First-principles data

formula	case	functional	remark	reaction enthalpy at 298 K [eV]
reaction Ni(Me-amd)2(g) + 4 NH3(g) → Ni(s) + 8 HCN(g) + 11 H2(g)	Me-amd: N,N'-dimethylacetamidinate	ωB97M-V with measured sublimation enthalpies	this method missed its lab check	12.16
reaction MoF6(g) + 7 Si2Cl6(g) → MoSi2(s) + 21/2 SiCl4(g) + 3/2 SiF4(g)	-	ωB97M(2) with measured sublimation enthalpies and rev-vdW-DF2's formation energy of the solid	the same calculation in ωB97M-V missed its lab check	-10.95
reaction ScCp2Cl(g) + SiH3CH3(g) → ScSi(s) + 29/14 CpH(g) + 9/14 CH4(g) + HCl(g)	-	ωB97M-V with measured sublimation enthalpies and rev-vdW-DF2's formation energy of the solid	this method missed its lab check	2.68
reaction Ti(C6H6)2(g) + 2 SiHCl3(g) + 4 H2(g) → TiSi2(s) + 4/3 C6H6(g) + 2 C2H4(g) + 6 HCl(g)	-	CCSD(T) with measured sublimation enthalpies and rev-vdW-DF2's formation energy of the solid	-	3.20
reaction WBr5(g) + 5/2 HCOOH(g) → W(s) + 5/2 CO2(g) + 5 HBr(g), per W atom deposited	-	CCSD(T) with measured sublimation enthalpies	-	-0.13
reaction Rh(EtCp)(CO)2(g) + 2 CH3OH(g) → Rh(s) + EtCpH(g) + 1/20 cyclo[C(CHCH3)CHCHCHCH](g) + 2 CO2(g) + 33/20 CH4(g)	EtCpH: 1-ethylcyclopentadiene	ωB97M(2) with measured sublimation enthalpies	the same calculation in ωB97M-V missed its lab check	-1.84
reaction 9 Cu(P(CH3)3)Cp(g) + 15/2 [AlH(CH3)2]2(g) → Cu9Al4(s) + 3 Al(CH3)2Cp(g) + 8 Al(CH3)3(g) + 6 CpH(g) + 9 P(CH3)3(g) + 9/2 H2(g)	-	ωB97M(2) with measured sublimation enthalpies and rev-vdW-DF2's formation energy of the solid	the same calculation in ωB97M-V missed its lab check	3.70
reaction MoO2I2(g) + 2 N2H4(g) → Mo(s) + 2 H2(g) + I2(g) + 2 N2(g) + 2 H2O(g)	-	CCSD(T) with measured sublimation enthalpies	-	-2.29
reaction CoH(PF3)4(g) + 2 SiH2Cl2(g) → CoSi2(s) + 4 PF3(g) + 1/2 H2(g) + 4 HCl(g)	-	ωB97M-V with measured sublimation enthalpies and rev-vdW-DF2's formation energy of the solid	this method missed its lab check	2.29
reaction Ru(tmm)(CO)3(g) + 4 O3(g) → Ru(s) + 5 CO2(g) + 2 CO(g) + 3 H2O(g)	tmm: trimethylenemethane	ωB97M(2) with measured sublimation enthalpies	the same calculation in ωB97M-V missed its lab check	-32.70
gas-to-solid reaction forming one NiSi2(s) from Ni(CH2CHCH2)2(g) and 4 SiH4(g), with 2 SiH3CH2CHCH2(g) and 5 H2(g) as by-products	-	ωB97M(2) with measured sublimation enthalpies and rev-vdW-DF2's formation energy of the solid	the same calculation in ωB97M-V missed its lab check	-1.58
reaction 1/3 [CuCl]3(g) + 1/2 CH3CH2OH(g) → Cu(s) + 1/2 CH3CHO(g) + HCl(g)	-	CCSD(T) with measured sublimation enthalpies	-	0.47